We ran ωB97X-D3(BJ) on the reactant complex of the gas-phase protolysis Ir(Me-amd)(CO)2 + N2H4 → Ir(NH2NH)(CO)2 + HMe-amd (singlet; HMe-amd: N,N'-dimethylacetamidine, Me-amd: N,N'-dimethylacetamidinate) and found that its Ir-N distance (bond that the reaction breaks) is 2.08 Å, its Ir-N Mayer bond order (bond that the reaction breaks) is 1.06, its H-N distance (bond that the reaction breaks) is 1.02 Å, its H-N Mayer bond order (bond that the reaction breaks) is 0.96, its Ir-N distance (bond that the reaction forms) is 3.64 Å and its Ir-N Mayer bond order (bond that the reaction forms) is 0.00.
We ran ωB97X-D3(BJ) on the gas-phase protolysis Ir(acac)(CO)2 + N2H4 → Ir(NH2NH)(CO)2 + Hacac (Hacac: acetylacetone (enol), acac: acetylacetonate) and found that its Ir-N distance (new bond in the first product) is 2.03 Å, its Ir-N Mayer bond order (new bond in the first product) is 1.27, its Hirshfeld charge on the Ir in the first product is 0.01 e, its H-O distance (new bond in the second product) is 1.01 Å and its H-O Mayer bond order (new bond in the second product) is 0.86.
We ran ωB97X-D3(BJ) on gaseous Ir(NMe2)⁺ (doublet, cation of: (dimethylamido)iridium) (remark: a ground state's spin is unsure) and found that its Ir-N distance is 1.768 Å.
When gaseous Ir(NH2)3 (name: triamidoiridium) is calculated with ωB97X-D3(BJ), the Ir-N distance (center to ligand) is 1.849 Å and the N-Ir-N angle is 120 degrees.
When gaseous Ir(NMe2)2⁺ (triplet, cation of: bis(dimethylamido)iridium) is calculated with ωB97X-D3(BJ) (remark: a ground state's spin is unsure), the Ir-N distance (center to ligand) is 1.854 Å and the N-Ir-N angle is 133 degrees.
When the gas-phase protolysis Ir(EtCp)(chd) + N2H4 → Ir(NH2NH)(chd) + EtCpH (EtCpH: 1-ethylcyclopentadiene, chd: 1,3-cyclohexadiene) is calculated with ωB97X-D3(BJ), the Ir-N distance (new bond in the first product) is 1.98 Å, the Ir-N Mayer bond order (new bond in the first product) is 1.31, the Hirshfeld charge on the Ir in the first product is 0.10 e, the H-C distance (new bond in the second product) is 1.11 Å and the H-C Mayer bond order (new bond in the second product) is 0.92.
We ran ωB97X-D3(BJ) on gas-phase protolytic ligand exchange between IrF6 and HN(CH3)2 forming Ir(N(CH3)2)F5 and HF (remark: spin-contaminated) and found that its Ir-N distance (new bond in the first product) is 1.94 Å, its Ir-N Mayer bond order (new bond in the first product) is 0.92 and its Hirshfeld charge on the Ir in the first product is 0.67 e.
When the gas-phase protolysis Ir(acac)(CO)2 + HN(CH3)2 → Ir(N(CH3)2)(CO)2 + Hacac (Hacac: acetylacetone (enol), acac: acetylacetonate) is calculated with ωB97X-D3(BJ), the Ir-N distance (new bond in the first product) is 1.91 Å, the Ir-N Mayer bond order (new bond in the first product) is 1.10, the Hirshfeld charge on the Ir in the first product is 0.06 e, the H-O distance (new bond in the second product) is 1.01 Å and the H-O Mayer bond order (new bond in the second product) is 0.86.
We ran ωB97X-D3(BJ) on gaseous Ir(N2) (name: (dinitrogen)iridium) and found that its Ir-N distance (center to ligand) is 1.835 Å.
We ran ωB97X-D3(BJ) on gaseous Ir(N2)⁺ (triplet, cation of: (dinitrogen)iridium) and found that its Ir-N distance (center to ligand) is 1.951 Å.